According to DFT (r2SCAN), Sr2PdPt4Si3 in P-4m2 has a V/N of 18.8 A^3/atom.

At the DFT (r2SCAN) level, GdIrSi3 in I4mm shows a V/N of 17.2 A^3/atom.

At the DFT (r2SCAN) level, Ho5NiPb3 in P63/mcm shows a V/N of 26.3 A^3/atom.

At the r2SCAN+U level, CoV3O8 in P1 shows a V/N of 21.9 A^3/atom.

At the r2SCAN+rVV10 level, KTlZrTe3 in P21/m shows a V/N of 33.8 A^3/atom.

According to DFT (r2SCAN), Ba3Ag4In4 in Immm has a V/N of 30.0 A^3/atom.

According to DFT (r2SCAN), Sm3Co3Ga in Cmcm has a V/N of 20.1 A^3/atom.

At the DFT (r2SCAN) level, Ca2PdZn3Ge4 in P-4m2 shows a V/N of 19.0 A^3/atom.